Calculated properties

Q: What does GGA-PBE give for Al2NP (space group P3m1) (-1.2% uniaxial strain along [1-100]) (remark: doubtful: the k-mesh, or the interpolation on it, may be too coarse)?
A: The lowest optical phonon frequency at Γ (imaginary shown as negative) is 145.5 cm-1.

Task: estimate the r²SCAN result for SrN2 (space group I4/mmm).
Answer: lowest optical phonon frequency at Γ (imaginary shown as negative) 247.9 cm-1

Q: What does PET-OMat-S (machine-learned potential) give for TiCoPt₃Si₁₀ (space group R3m, no. 160)?
A: The lowest optical phonon frequency at Γ (imaginary shown as negative) is 22.18 cm-1.

Task: estimate the LDA result for HgZnS₂ (space group R3m, no. 160).
Answer: lowest optical phonon frequency at Γ (imaginary shown as negative) 35.57 cm-1

Q: What does PET-OMAD-S (machine-learned potential) give for Nb₅Sn₃ (space group I4/mcm, no. 140)?
A: The lowest optical phonon frequency at Γ (imaginary shown as negative) is 82.51 cm-1.

Q: What does SevenNet-0 (machine-learned potential) give for HfZrGe₂ (space group P4/mmm, no. 123)?
A: The lowest optical phonon frequency at Γ (imaginary shown as negative) is 44.82 cm-1.

Q: What does GGA-PBE give for FeSi-type ruthenium monosilicide (space group P2₁3, no. 198) (-1.5% uniaxial strain along [111])?
A: The lowest optical phonon frequency at Γ (imaginary shown as negative) is 159.7 cm-1.

Task: estimate the PET-OMat-S (machine-learned potential) result for KPS₃ (space group C2/m, no. 12).
Answer: lowest optical phonon frequency at Γ (imaginary shown as negative) 40.41 cm-1

Task: estimate the PBE+D3(BJ) result for diantimony tritelluride (space group R-3m, no. 166) (-0.5% biaxial strain in the (0001) plane).
Answer: lowest optical phonon frequency at Γ (imaginary shown as negative) 51.97 cm-1

In the lab, unstrained BN (cubic (zincblende), F-43m) shows a refractive index of 2.117 (at 589 nm, 300 K). In the lab, unstrained BN (zincblende, F-43m) shows an electronic permittivity of 4.46 (300 K).
Q: What does GGA-PBE give for wurtzite boron nitride (+2.4% uniaxial strain along [1-100], other dimensions held)?
A: The lowest optical phonon frequency at Γ (imaginary shown as negative) is 468.6 cm-1, the direction-averaged optical dielectric constant is 4.645 and the long-wavelength refractive index n_∞ averaged over polarisation directions is 2.155.

Q: What does r²SCAN give for lutecium (space group P6₃/mmc, no. 194)?
A: The lowest optical phonon frequency at Γ (imaginary shown as negative) is 72.47 cm-1.

Q: What does SevenNet-0 (machine-learned potential) give for Y2CoNiO6 (space group P4mm)?
A: The lowest optical phonon frequency at Γ (imaginary shown as negative) is -53.27 cm-1.

Task: estimate the WC result for CsLaCl₄ (space group R-3m, no. 166) (at 6 GPa).
Answer: lowest optical phonon frequency at Γ (imaginary shown as negative) 49.34 cm-1

Q: What does PET-OMAD-S (machine-learned potential) give for Sn₂Si₅ (space group R3m, no. 160)?
A: The lowest optical phonon frequency at Γ (imaginary shown as negative) is 29.63 cm-1.

Q: What does PET-OMat-S (machine-learned potential) give for In3Ga (space group Cmmm) (at 3 GPa)?
A: The lowest optical phonon frequency at Γ (imaginary shown as negative) is 31.76 cm-1.

Q: What does GGA-PBEsol give for ZrNi3 (space group Pm-3m)?
A: The lowest optical phonon frequency at Γ (imaginary shown as negative) is 158.4 cm-1.